According to HSE06 hybrid DFT, tetragonal NTa2Ti [P4/nmm, no. 129] (cell parameters taken from TiV2N) has a density of electronic states g(E) within roughly 0.2 eV on either side of the Fermi level of 0.370 states/eV per atom.
According to HSE06 hybrid DFT, rhombohedral MoTa2W4 [R-3m, no. 166] has a density of electronic states g(E) within roughly 0.2 eV on either side of the Fermi level of 0.330 states/eV per atom.
According to GFN1-xTB (tight binding), orthorhombic C3Si5 [Amm2, no. 38] (pressurized to 12 GPa) has a density of electronic states g(E) within roughly 0.2 eV on either side of the Fermi level of 0.219 states/eV per atom.
According to HSE06 hybrid DFT, orthorhombic platinum manganese (MnPt) [Pmma, no. 51] (remark: not the ground state; doubtful) has a density of electronic states g(E) within roughly 0.2 eV on either side of the Fermi level of 0.297 states/eV per atom, a DOS spin polarization near E_F of -19.80 % and a largest atomic spin magnetic moment of 4.374 Bohr magnetons. Experimentally, MnPt (ordered) has an ordered moment of 4.3 μB (for Mn, neutron diffraction).
According to HSE06 hybrid DFT, tetragonal Au3Hf2Mg [P4/mmm, no. 123] has a density of electronic states g(E) within roughly 0.2 eV on either side of the Fermi level of 0.632 states/eV per atom.
According to r²SCAN+rVV10, tetragonal In3Li [I4/mmm, no. 139] has a density of electronic states g(E) within roughly 0.2 eV on either side of the Fermi level of 0.328 states/eV per atom and a mean Fermi speed of 12.35 10⁵ m/s.
According to r²SCAN+SOC, orthorhombic AgAuIn2 [Amm2, no. 38] (cell parameters taken from AgZnIn2) has a density of electronic states g(E) within roughly 0.2 eV on either side of the Fermi level of 0.330 states/eV per atom.
According to r2SCAN meta-GGA, trigonal C4GeSi3Sn2 [P3m1, no. 156] (+1% [11-20] uniaxial strain, lateral dimensions fixed) has a density of electronic states g(E) within roughly 0.2 eV on either side of the Fermi level of 0.088 states/eV per atom, an energy relative to the unstrained structure of 1.221 meV per atom and an applied uniaxial stress (σ > 0 for tension) of 2.562 GPa.
According to WC, cubic Ag5Sr [F-43m, no. 216] has a density of electronic states g(E) within roughly 0.2 eV on either side of the Fermi level of 0.476 states/eV per atom.
According to HSE12s, Ca3AuN [Pm-3m] (+2.4% uniaxial strain along [001]) has a density of electronic states g(E) within roughly 0.2 eV on either side of the Fermi level of 0.466 states/eV per atom, an energy relative to the unstrained structure of 3.480 meV per atom and an applied uniaxial stress (σ > 0 for tension) of 2.033 GPa.
At the MS-PBEl level, monoclinic CdCu2PbS2Se2 [C2, no. 5] (cell parameters taken from Cu2CdGeS2Se2) shows a density of electronic states g(E) within roughly 0.2 eV on either side of the Fermi level of 0.111 states/eV per atom.
According to vdW-DF3-opt2, cubic MnPbRhTi [F-43m, no. 216] has a density of electronic states g(E) within roughly 0.2 eV on either side of the Fermi level of 0.456 states/eV per atom and a mean Fermi speed of 1.522 10⁵ m/s.